Calculated properties

Al3Sc (Pm-3m), Ar on Al's site; PBEsol + defect scattering theory (remark: not checked against measurements); residual resistivity per atomic percent in the dilute limit 24.9 μΩ cm per at.%